crystal  system  method  remark  result
c-[CCCH2CHCHCHCH2CH]* + O* → c-[CCCH2CHCHCCH2CH]* + OH* on Rh(211)  -  r2SCAN+rVV10//rev-vdW-DF2  not checked against measurements; the slab's lower magnetic state isn't used  reaction energy for separately adsorbed reactants and products 0.20 eV
a-HfO2 (6.7 OH/nm²)  reaction Hf(NMe2)4 → HfC8H24N4(H)* (in which the surface's O-H bond parts, with what it took from the surface in brackets; Hf(NMe2)4 = tetrakis(dimethylamido)hafnium) at a full inhibitor layer of chlorotrimethylsilane (bound by SiMe3Cl + H* → SiC3H9* + HCl; 2.5 per nm²), 1.19 nm² surface unit cell  optB88-vdW//r2SCAN+rVV10  not checked against measurements; a product has no bond to the surface, and might desorb; one patch of a glass that a learned potential made  reaction energy from the separated reactants to the adsorbed products -1.02 eV
elementary step CHNH* + * → CNH* + H* on W(110)  -  RPBE//rev-vdW-DF2  not checked against measurements  reaction energy for separately adsorbed reactants and products 0.01 eV
the reaction Ru(dmpd)2* + O* → Ru(dmpd)* + CH3C(CH2)CHC(CH2)(CH3)O* on Ru(10-15)  dmpd: 2,4-dimethylpentadienyl  RPBE//rev-vdW-DF2  this method puts whole depositions too far uphill  reaction energy for separately adsorbed reactants and products -0.90 eV